Calculated properties

Formula; Case; Method; Remark; Result
adsorbate-free Ru(0001); "F atom (in F5W; bonded to W, and to Ru of the surface; F-W 2.04 Å, F-surface Ru 2.27 Å; one of 2 alike) of the adsorbed product of the step WF6 → WF5* + F*, θ = 0.99 nm⁻²"; PBEsol ΔSCF on r2SCAN+rVV10 geometries; "not checked against measurements; the product may have lower forms"; F 1s BE shift (after adding the work function of the surface without adsorbates, reference: F attached to W in WF6 vapor) -4.45 eV
a-Al2O3 functionalized with OH at 7.2 groups/nm²; "F atom (bonded to W; one of 6 alike) of intact adsorbed WF6, θ = 0.90 nm⁻²"; HSE06 ΔSCF on r2SCAN+rVV10 geometries; "not checked against measurements; one small patch, and a learned potential made the glass; the surface is metastable, as it has a lower form; a bond of the surface opens; less sure, as electrons probably drifted into a level that the hole pulls down"; ΔBE(F 1s) vs. F bonded to W in WF6(g) -2.43 eV
(101) surface of α-cristobalite SiO2 bearing 2.4 trimethylsiloxy and 2.4 OH groups per square nanometer; "F atom (in C5H2F6O2; bonded to C; one of 6 alike) of reacted hexafluoroacetylacetone (enol) (turned into C6H5F6O2 (with CH3 from the slab, on Si)), θ = 0.61 nm⁻²"; r2SCAN ΔSCF on r2SCAN+rVV10 geometries; "not checked against measurements; one of several forms of this termination; other products may be lower"; "F 1s core-electron binding energy (CEBE) shift referenced to an isolated Hhfac molecule (F attached to C, 1.34 Å from the adjacent heavy atom) -1.41 eV; initial-state part of the F 1s shift (relative to F bonded to C in gaseous Hhfac, 1.34 Å from its heavy neighbour) -1.04 eV; final-state (screening) part of the F 1s shift (relative to F bonded to C in gaseous Hhfac, 1.34 Å from its heavy neighbour) -0.37 eV"
bare m-HfO2(-111) surface; "F atom (in F5Mo; bonded to Mo; one of 3 alike) of reacted MoF6 (split into F5Mo (on Hf and O) and F (on Hf)), θ = 0.76 nm⁻²"; HSE06 ΔSCF on r2SCAN+rVV10 geometries; "not checked against measurements; other products may be lower; less sure, as electrons probably drifted into a level that the hole pulls down"; ΔBE(F 1s) vs. F bonded to Mo in MoF6(g) -2.80 eV
p(2×2) asymmetric-dimer reconstruction of clean Si(100); "F atom (in F3S; bonded to S; F-S 1.75 Å; one of 2 alike) of reacted SF6 (split into F3S (on Si) and 3 × F (on Si)), θ = 0.85 nm⁻²"; HSE06 ΔSCF on r2SCAN+rVV10 geometries; "not checked against measurements; other products may be lower"; ΔBE(F 1s) vs. F bonded to S in SF6(g) -5.72 eV
Ir(111), with a quarter layer of O in fcc hollows (2×2); "F atom (bonded to Mo, and to Ir of the surface; one of 2 alike) of intact adsorbed MoF6, coverage 0.98 per nm²"; RPBE ΔSCF on r2SCAN+rVV10 geometries; "not checked against measurements; partly dissociated, with a bond stretched by over 18%; a bond of the surface opens"; F 1s BE shift (after adding the work function of the surface without adsorbates, reference: F attached to Mo in MoF6 vapor) -4.55 eV